When Au_Al in alpha-aluminium oxide (net spin 1 μB at charge +1 and 2 μB at charge 0) is calculated with HISS (remark: such values missed their lab check), the luminescence band width at 0 K for capture of an electron by the defect with charge +1 is 0.81 eV and the full width at half maximum of the emission band at 0 K for hole capture at charge 0 is 0.71 eV.

We ran r²SCAN on Ti on Hf's site next to interstitial Li in monoclinic HfO2 (P21/c) (net spin 1 μB at charge 0 and 2 μB at charge -1) (remark: the host also self-traps holes; such values missed their lab check) and found that its full width at half maximum of the emission band at 0 K for hole capture at charge -1 is 0.50 eV.

When Pt_Al in aluminum nitride (net spin 1 μB at charge -2 and 0 μB at charge -3) is calculated with DD-r2SCAN (remark: such values missed their lab check), the luminescence band width at 0 K for capture of an electron by the defect with charge -2 is 0.40 eV.